Calculated properties

α-Al2O3, Nb atom occupying an Al lattice site, total spin moment of 1 μB in the +1 charge state and 2 μB in the 0 charge state / DD-r2SCAN / total mass-weighted distortion ΔQ (+1/0) 1.19 amu^½ Å / ΔR_max between charge states +1 and 0 0.11 Å